Computed values

At the r2SCAN level, the 3d core orbital of yttrium in YSc3O6 (yttrium scandium oxide) (Ia-3) (reference: yttrium, in space group 194) shows a binding energy with respect to the top of the valence band of 154.39 eV, a shift in binding energy of -1.41 eV, an initial-state contribution to the binding energy shift of -3.86 eV and a BE shift due to core-hole screening of 2.45 eV. According to HSE06, the 3d5/2 core orbital of tellurium in AsCa4NTe (Cmcm) has a binding energy with respect to the top of the valence band of 569.83 eV. At the HSE06 level, the 3d5/2 core orbital of tellurium in Ba4In2S5Te2 (P4/mbm) shows a binding energy with respect to the top of the valence band of 568.62 eV. At the HSE06 level, the 3d5/2 core orbital of indium in InVO4 (indium vanadium oxide) (C2/m) shows a binding energy with respect to the top of the valence band of 439.59 eV. At the r2SCAN level, the 2p core orbital of magnesium in ordered Mg0.5Zn0.5Se (I-42d) (reference: magnesium, in space group 194) shows a binding energy with respect to the top of the valence band of 49.34 eV, a shift in binding energy of -0.16 eV, an initial-state contribution to the binding energy shift of -1.44 eV and a BE shift due to core-hole screening of 1.28 eV. At the HSE06 level, the 2p3/2 core orbital of phosphorus in AgCu2PS4 (Pmn21) shows a binding energy with respect to the top of the valence band of 131.29 eV. At the HSE06 level, the 1s core orbital of oxygen in Mg3V2O8 (magnesium vanadium oxide) (Cmce) shows a binding energy with respect to the top of the valence band of 526.56 eV. At the r2SCAN level, the 3d core orbital of yttrium in orthorhombic perovskite GaO3Y (reference: yttrium, in space group 194) shows a binding energy with respect to the top of the valence band of 154.87 eV, a shift in binding energy of -0.93 eV, an initial-state contribution to the binding energy shift of -3.27 eV and a BE shift due to core-hole screening of 2.34 eV.